Task: estimate the transition-state theory on rev-vdW-DF2//r2SCAN+rVV10 result for MoCl5 adsorbed on a full inhibitor layer of butanethiol (bound by BuSH → C4H9S* + H*; 4.4 per nm²) on bare NiSi(010) slab cut from the Pnma cell with b as its shortest edge (cell footprint 1.13 nm²) (remark: not checked against measurements; each molecule is taken to wait as the bound ion; the adsorbed precursor is ionized, so this holds only at about one per cell; the slab has a lower form; with estimated vibrations).
Answer: activation energy for molecular desorption from the Arrhenius equation at 400 °C 1.16 eV, log10(k_des/s⁻¹) for molecular desorption at 250 °C 5.6, log10(k_des/s⁻¹) for molecular desorption at 400 °C 8.2 and log10(k_des/s⁻¹) for molecular desorption at 550 °C 9.7